Simulation summary

Na2MgRhO4 (P2/m) was studied in DFT-r2SCAN, where its nearest neighbours (Rh–O) equals 2.00 Å, its nearest neighbours (Mg–O) equals 2.08 Å and its nearest neighbours (Na–O) equals 2.31 Å.
Cu2TiSb (P4/mmm) was studied in DFT-r2SCAN, where its nearest neighbours (Cu–Cu) equals 2.76 Å and its nearest neighbours (Ti–Sb) equals 2.76 Å.
Within r2SCAN+rVV10, LaAlTe3 (Pnma) is found to have a nearest neighbours (Al–Te) of 2.75 Å and a nearest neighbours (La–Te) of 3.21 Å.
Within r2SCAN+rVV10, Y2Se (Cmcm) is found to have a nearest neighbours (Y–Se) of 2.85 Å.
Within r2SCAN+rVV10, KTl5Br6 (C2/m) is found to have a nearest neighbours (K–Br) of 3.24 Å and a nearest neighbours (Tl–Br) of 3.29 Å.
Within r2SCAN+U, TiMo(PO4)3 (R3c) is found to have a nearest neighbours (P–O) of 1.51 Å, a nearest neighbours (Ti–O) of 1.92 Å and a nearest neighbours (Mo–O) of 1.94 Å.
BaIr2PdGa4 (R-3m) was studied in DFT-r2SCAN, where its nearest neighbours (Ir–Ga) equals 2.56 Å, its nearest neighbours (Pd–Ga) equals 2.58 Å and its nearest neighbours (Ba–Ga) equals 3.33 Å.
CaPd2F8 (C2/m) was studied in DFT-r2SCAN, where its nearest neighbours (Pd–F) equals 1.92 Å and its nearest neighbours (Ca–F) equals 2.23 Å.
Within r2SCAN+rVV10, Tl3RhPa2Se6 (C2/m) is found to have a nearest neighbours (Rh–Se) of 2.57 Å, a nearest neighbours (Pa–Se) of 2.87 Å, a nearest neighbours (Tl–Se) of 2.94 Å and a nearest neighbours (Tl–Tl) of 3.39 Å.
Zr3Pd2Cu (P4/mmm) was studied in DFT-r2SCAN, where its nearest neighbours (Zr–Cu) equals 2.84 Å and its nearest neighbours (Zr–Pd) equals 2.88 Å.
Mg3Zr2Cu4 (P-3m1) was studied in DFT-r2SCAN, where its nearest neighbours (Cu–Cu) equals 2.51 Å, its nearest neighbours (Zr–Cu) equals 2.65 Å and its nearest neighbours (Mg–Cu) equals 2.66 Å.
Within r2SCAN+U, RbNiCrF6 (P312) is found to have a nearest neighbours (Cr–F) of 1.92 Å, a nearest neighbours (Ni–F) of 2.02 Å and a nearest neighbours (Rb–F) of 2.79 Å.
Within DFT-r2SCAN, LaOSe (I4/mmm) is found to have a nearest neighbours (La–O) of 2.42 Å and a nearest neighbours (Se–Se) of 3.00 Å.
Within r2SCAN+rVV10, Ba3SrAs2N (Immm) is found to have a nearest neighbours (Ba–N) of 2.47 Å, a nearest neighbours (Sr–N) of 2.56 Å and a nearest neighbours (Ba–As) of 3.34 Å.
MgTa2N3 (P6_3/mcm) was studied in DFT-r2SCAN, where its nearest neighbours (Ta–N) equals 2.12 Å and its nearest neighbours (Mg–N) equals 2.15 Å.
Mg2Ni3Ga2 (R-3m) was studied in DFT-r2SCAN, where its nearest neighbours (Ni–Ga) equals 2.36 Å and its nearest neighbours (Mg–Ni) equals 2.52 Å.